When tetragonal Nb$_3$TaSe$_2$ in P4mm is calculated with HSE06+D3(BJ), the mean density of states in a window of roughly ±0.4 eV centred on E$_F$ is 0.378 states/eV per atom. We ran r2SCAN on orthorhombic Au$_2$K$_2$Se$_3$S in Amm2 and found that its m$_e$* is 0.66 m_e. We ran r2SCAN on Ag2CdSiSeTe3 in Cm (-2.4% biaxial strain in the (100) plane) and found that its E$_{strained}$ − E$_{unstrained}$ is 7.796 meV atom⁻¹ and its avg. in-plane stress (+ = tension) is -1.699 GPa. We ran HSE06 on cubic ZnSr$_4$ in Pm-3m (fixed Sr$_4$Ag cell) and found that its minimum optical phonon frequency ω$_{min}$ at the Γ point (imaginary modes negative) is 36.63 cm-1. We ran r2SCAN on tetragonal MoCa$_2$SeO$_8$ in I-4 and found that its mass density is 4.162 g/cc, its mean nearest-neighbour distance is 1.836 angstrom, its lattice parameter a is 5.157 angstrom, its c lattice constant is 11.49 angstrom, its mean nearest-neighbour (NN) distance of molybdenum for a coordination number of 4 is 1.779 angstrom and its mean nearest-neighbour (NN) distance of selenium for a coordination number of 4 is 1.660 angstrom. When tetragonal IrTaV$_2$ in P4$_2$/mmc is calculated with vdW-DF-cx, the computed bandgap is 0.0 eV. When cubic V$_2$RbCsN$_4$ in F-43m is calculated with rev-vdW-DF2, the shear modulus (VRH average) is 41.29 GPa, the Young's modulus E in the Hill approximation is 109.8 GPa, the highest Γ-point phonon frequency of the simulation cell is 1041 cm-1, the Voigt-Reuss-Hill Poisson ratio ν$_{VRH}$ is 0.330, the polycrystalline longitudinal elastic wave velocity v$_l$ is 6.133 km s⁻¹ and the S-wave velocity of the polycrystalline material is 3.090 km s⁻¹. We ran HSE06 on tetragonal NiPtCuW in I-4m2 and found that its V/N is 13 Å3/atom.